At the r²SCAN level, NbZrBa2O6 (space group Fm-3m) shows a Hill-averaged Poisson ratio of 0.270, a polycrystalline P-wave velocity of 6.829 km s⁻¹, a speed of sound (shear waves, polycrystal) of 3.832 km s⁻¹ and a Debye temperature derived from elastic moduli of 523.0 K.